Within r²SCAN, the (001) surface of Sr3Ga4O9 [P-1] (ending in GaO over O, from the bulk band edges) is found to have an electron affinity of 2.71 eV.
Within HSE, the (100) surface of Cs3Sb2(NO3)3F6 [C2/c] (outermost layer O, subsurface O and CsNF, from the bulk band edges) is found to have an electron affinity of 2.35 eV.
Within r2SCAN+U, the (01-12) surface of delafossite AgFeO2 [R-3m] (outermost layer O, subsurface AgFe, from the bulk band edges) is found to have an electron affinity of 4.02 eV.
The (010) surface of lead zirconium oxide PbZrO3 [Amm2] (outermost layer O, subsurface PbZrO, from the bulk band edges) was studied in HSE, where its electron affinity equals 0.95 eV.
The (0001) surface of molybdenum nitride MoN2 [P63/mmc] (outermost layer N, subsurface Mo, from the bulk band edges) was studied in r²SCAN, where its electron affinity equals 5.48 eV.
Within r2SCAN+rVV10, the (010) surface of sodium holmium chloride Na3HoCl6 [P21/c] (outermost layer Cl, subsurface Cl, from the bulk band edges) (remark: 4f levels left out) is found to have an electron affinity of 2.10 eV.
Within HSE, the (101) surface of silver bismuth oxide Ag4Bi2O5 [Pnna] (outermost layer BiO, subsurface O, from the bulk band edges) is found to have an electron affinity of 2.75 eV.
The (010) surface of cadmium zinc selenide Cd2ZnSe3 [Imm2] (outermost layer CdSe, subsurface ZnSe, from the bulk band edges) was studied in r2SCAN+rVV10, where its electron affinity equals 4.77 eV.
Within r²SCAN, the (100) surface of iridarsenite (IrAs2) [P21/c] (outermost layer As, subsurface Ir, from the bulk band edges) is found to have an electron affinity of 4.40 eV.
Within r²SCAN, the (001) surface of Cu2GaAlSe2S2 [C2] (outermost layer CuGaSe2, subsurface CuAlS2, from the bulk band edges) is found to have an electron affinity of 3.95 eV.
The (10-2) surface of CuTi2O2(PO4)2 [P21/c] (outermost layer O, subsurface Ti, from the bulk band edges) was studied in r²SCAN, where its electron affinity equals 5.71 eV.
The (11-1) surface of Be2Sn2AsP3 [C2] (outermost layer P, subsurface Be, from the bulk band edges) was studied in HSE, where its electron affinity equals 3.93 eV.
The (01-1) surface of MoO(SO4) [P-1] (outermost layer S, subsurface O, from the bulk band edges) was studied in r2SCAN+U, where its electron affinity equals 4.42 eV.
The (111) surface of magnesium hafnium zirconium nitride Mg3Hf2ZrN6 [C2/m] (outermost layer MgHfN2, subsurface MgZrN2, from the bulk band edges) was studied in HSE, where its electron affinity equals 2.72 eV.
Within r²SCAN, the (10-11) surface of strontium hafnium oxide Sr4HfO6 [R-3c] (outermost layer Sr, subsurface O, from the bulk band edges) is found to have an electron affinity of 0.09 eV.
The (20-1) surface of SrCa(O2)2 [C2/m] (ending in O over Sr, from the bulk band edges) was studied in r²SCAN, where its electron affinity equals 1.14 eV.
Within r²SCAN, the (100) surface of ZnP2O6 [Cc] (outermost layer O, subsurface O, a half layer of O and P, from the bulk band edges) is found to have an electron affinity of 5.00 eV.
Within r²SCAN, the (0001) surface of SrRu2O6 [P-31m] (ending in half a plane of Sr over 3 O, from the bulk band edges) is found to have an electron affinity of 2.62 eV.
Within r²SCAN, the (110) surface of Zn2GeSiN4 [I-4] (outermost layer N, subsurface ZnGe, from the bulk band edges) is found to have an electron affinity of 3.43 eV.
Within r2SCAN+rVV10, the (31-1) surface of SbS2 [C2/m] (outermost layer S, subsurface Sb, from the bulk band edges) is found to have an electron affinity of 4.44 eV.
The (001) surface of gallium tin selenide Ga2SnSe4 [Cccm] (outermost layer a half layer of Sn, subsurface Se, from the bulk band edges) was studied in r2SCAN+rVV10, where its electron affinity equals 3.67 eV.
Within HSE, the (010) surface of chromium vanadium molybdenum oxide CrVMoO7 [P-1] (outermost layer O, subsurface CrO2, from the bulk band edges) is found to have an electron affinity of 4.18 eV.
Within HSE, the (001) surface of barium manganese sulfide Ba2MnS3 [Pnma] (outermost layer Ba, subsurface S, from the bulk band edges) is found to have an electron affinity of 1.60 eV.
Within HSE, the (11-2) surface of CsNb(PO4)2 [C2/m] (outermost layer 2 O, subsurface O, from the bulk band edges) is found to have an electron affinity of 4.75 eV.
The (110) surface of C4H6DyFO6 [C2/m] (outermost layer O, subsurface DyHO, from the bulk band edges) was studied in r2SCAN+rVV10 (remark: 4f levels left out), where its electron affinity equals 2.34 eV.
Within r2SCAN+rVV10, the (010) surface of bismuth sulfide BiS2 [C2/m] (outermost layer BiS2, subsurface BiS2, from the bulk band edges) is found to have an electron affinity of 4.05 eV.
The (001) surface of Sr2TmSbO6 [P21/c] (outermost layer O, subsurface 2 Sr, from the bulk band edges) was studied in HSE (remark: 4f levels left out), where its electron affinity equals -0.34 eV.
Within r²SCAN, the (10-11) surface of SrSbAsO6 [P312] (ending in 2 O over Sb, from the bulk band edges) is found to have an electron affinity of 3.74 eV.
Within HSE, the (10-10) surface of SrCu2GeS4 [P3221] (outermost layer a half layer of S, subsurface Ge, from the bulk band edges) is found to have an electron affinity of 3.13 eV.
Within HSE, the (001) surface of KHgSbS3 [C2/c] (outermost layer K, subsurface Sb, from the bulk band edges) is found to have an electron affinity of 2.25 eV.
The (110) surface of Sr5TeSe4 [I4/m] (ending in half a plane of SrTe over SrSe, from the bulk band edges) was studied in HSE, where its electron affinity equals 2.40 eV.
The (001) surface of C8H12Cu2O8P2 [P21/c] (outermost layer H (out of H2P), subsurface H (out of HO), HO, a half layer of C, O (out of HO), HP (out of H2P) and CH, from the bulk band edges) was studied in HSE, where its electron affinity equals 4.19 eV.